Y₄RuAg₃ (space group #123) by r2SCAN meta-GGA -> R at λ = 450 nm 36 %, R at λ = 550 nm 50 %, R at λ = 633 nm 51 %, R at λ = 650 nm 50 %
Fr₄HfS₄ (space group #121) by r2SCAN+rVV10 shifted to the HSE06 gap -> long-wavelength index of refraction 1.97, high-frequency dielectric constant 3.86, real refractive index (589 nm) 2.04, long-wavelength refractive-index anisotropy 0.009, Δn(589 nm) 0.010, V-number 18